Calculated properties

According to HSE06 on r2SCAN geometries, an O atom (neighbours Zn at 2.03 Å (which has 5 O), In at 2.04 Å (4 O), In at 2.13 Å (5 O); 2.52 Å from the defect) at an O vacancy (charge +2; the missing O was bonded to 3 In; nearest metals In at 2.2 Å, In at 2.3 Å, In at 2.6 Å, Ga at 3.3 Å and Zn at 3.7 Å) in amorphous InGaZnO4 of low density (4.75 g/cm³) (remark: such values missed their lab check; a learned potential made the glass; includes a lasting rearrangement of the glass) has a C_Q(¹⁷O) of 6.82 MHz and an asymmetry parameter of the nuclear quadrupole interaction of 0.38.